1. CuHg2ScTe4 [Cm]: hybrid DFT (HSE06) conduction-band effective mass 0.12 m_0
2. SmIrPt [Imma]: DFT (PBEsol) cell volume per atom 18.2 A^3/atom
3. CsK2RbAu2P2 [Pm], ε_biax = -1% in the (001) plane: DFT (r2SCAN) E(ε) − E(0) 0.400 meV atom⁻¹, average of the two in-plane principal stresses (tension taken as positive) -0.213 GPa
4. Cu4PtAl5 [P4/mmm]: DFT (PBEsol) density of states within about 0.2 eV of the Fermi energy 0.260 states/eV per atom
5. RhPd [P-6m2], at the lattice parameters of PtPd: DFT (r2SCAN) (remark: doubtful: the cells may be in different spin or electronic states, so their differences needn't come from the stated change) density of states within about 0.2 eV of the Fermi energy 1.051 states/eV per atom, mean carrier speed at the Fermi energy 4.170 10⁵ m/s, isotropically averaged Drude plasma energy 6.882 eV, ab-plane unscreened plasma frequency 7.085 eV, c-axis Drude plasma frequency 6.455 eV, (ρλ)_avg over directions 6.350 10⁻¹⁶ Ω m²
6. Ge3S2Se [C2/c]: PET-OMat-S (machine-learned potential) cell volume per atom 21.1 A^3/atom
7. Ca3Mg3N4 [C2]: DFT-LDA (remark: doubtful: it includes the strain energy of another functional's geometry) ΔE_mix vs. R-3c Ca3N2 and R-3c Mg3N2 68.62 meV atom⁻¹
8. Sc2SnSe4 [C2/m]: PET-OMat-S (machine-learned potential) formation enthalpy -1.32 eV atom⁻¹
9. Ba2CaO3 [C2/c], [001], [010] shear strain component = +1.2%: DFT (PBEsol) E(ε) − E(0) 0.212 meV atom⁻¹, shear stress 0.283 GPa
10. YTaN2O [Pmc2_1]: DFT (r2SCAN) lowest optical-branch frequency at the BZ center (negative for an imaginary mode) 90.94 cm-1
11. AuPd [I4_1/amd]: TM (remark: doubtful) mean carrier speed at the Fermi energy 3.188 10⁵ m/s
12. ZnTlAlSeTe3 [P1]: r2SCAN+D3(BJ)-ATM computed minimum direct band gap 0.787 eV
13. Ti4ZnInP2 [P-6m2]: optB88-vdW formation enthalpy -0.64 eV atom⁻¹
14. hexagonal close-packed Ru, uniaxial strain ε = +1% along [1-100]: EAM (force field) lowest optical-branch frequency at the BZ center (negative for an imaginary mode) 163.3 cm-1
15. zinc blende GaSb, [001], [110] shear strain component = +2.4%: hybrid DFT (HSE06) computed minimum direct band gap 0.719 eV [measured: unstrained GaSb (sphalerite, F-43m): band gap 0.7 eV]
16. SbPO2F6 [P-1]: r2SCAN+D3(BJ) lowest optical-branch frequency at the BZ center (negative for an imaginary mode) 37.50 cm-1
17. ZnRh2NiC [P4/mmm]: vdW-DF-cx formation enthalpy -0.14 eV atom⁻¹
18. Ti3CoRh2 [P4/mmm]: DFT (r2SCAN) (remark: doubtful: the run may have ended in a false, metastable or unconverged electronic or spin state) density of states within about 0.4 eV of the Fermi energy 0.864 states/eV per atom, spin polarization P close to the Fermi level 14.22 %, max. atomic spin moment m_s 1.486 Bohr magnetons
19. BaAs2Te4 [R-3m]: hybrid DFT (HSE06) computed minimum direct band gap 0.670 eV
20. trirutile ZnTa2O6: DFT (PBEsol) computed minimum direct band gap 2.869 eV [measured: ZnTa2O6 (Pbcn): band gap 4.36 eV]
21. ZnAu3 [Pm-3m]: MS2 formation enthalpy -0.14 eV atom⁻¹
22. ScRuNiGa [F-43m]: RPA@r2SCAN formation enthalpy -0.56 eV atom⁻¹
23. AgCu5 [P4/mmm], -1.5% uniaxial strain along [110]: DFT (PBEsol) lowest optical-branch frequency at the BZ center (negative for an imaginary mode) 77.64 cm-1
24. Ni2Ga2Si [P-3m1]: DFT-LDA formation enthalpy -0.48 eV atom⁻¹